According to DFT-HSE06, the Sr$_\text{Zr}$–Nb$_\text{Zr}$ center in monoclinic ZrO$_{2}$ [P2$_{1}$/c] (charge 0, spin 1/2, about C1 symmetry, nucleus: O with 1 O at 2.09 Å and 4 Zr at 2.21 to 2.48 Å, 2.09 Å from the atom with the most spin) (remark: this charge is never the stable one) has a p contribution to the site's PAW-sphere spin magnetisation of 0.374 electrons. According to DFT-HSE06, the Ga$_\text{Al}$–Ga$_\text{Al}$ center in α-Al$_{2}$O$_{3}$ [R$\bar{3}$c] (charge +1, spin 1/2, about C1 symmetry, nucleus: O with 4 Al at 1.89 to 2.08 Å, 2.42 Å from the atom with the most spin) has a p contribution to the site's PAW-sphere spin magnetisation of 0.211 electrons. According to DFT-HSE06, Mg on Si's site next to interstitial Cu in alpha-quartz SiO2 [P3221] (charge +2, spin 3/2, about C1 symmetry, nucleus: O with 2 Si at 1.60 to 1.63 Å, 5.28 Å from the atom with the most spin) has a p contribution to the site's PAW-sphere spin magnetisation of 0.078 electrons. At the DFT-HSE06 level, the Cu$_\text{i}$–Si$_\text{Hf}$ center in m-HfO$_{2}$ (charge +2, spin 1/2, about C1 symmetry, nucleus: O with 1 Si at 1.80 Å, 1 Cu at 1.96 Å and 2 Hf at 2.26 to 2.31 Å, 1.96 Å from the atom with the most spin) shows a p contribution to the site's PAW-sphere spin magnetisation of 0.070 electrons.